Q: What does PBEsol give for LaYO3 (space group P3m1) (-2.25% biaxial strain in the (0001) plane) (remark: without LO-TO splitting)?
A: The highest-frequency Γ mode without LO–TO splitting is 491 cm-1.

Task: estimate the TPSS result for NbCoCuAl (space group F-43m).
Answer: volume per atom 13.3 Å3/atom